Na2KSb (space group Fm-3m), compare: mixture
functional: DFT-PBEsol
volume calculated with the PBEsol functional: 28.37 A^3/atom
PBEsol formation energy: -0.443 eV atom⁻¹

PtCo2Ti (space group P4/mmm)
functional: DFT-r2SCAN
largest site-resolved magnetic moment: 1.44 Bohr magnetons
saturation magnetic polarisation Js: 0.42 T
modulus of the electron spin polarization P(EF): 90 %